Calculated properties

Within HSE06, lanthanum-site aluminum in cubic lanthanum oxide (Wyckoff position 24d, coordinated by 6 O at an average distance of 2.45 Å) (remark: this charge state isn't settled) is found to have a shortest Al–O bond length, q = +4 of 1.76 Å and an Al displacement from the ideal lattice site, charge state +4 of 0.89 Å.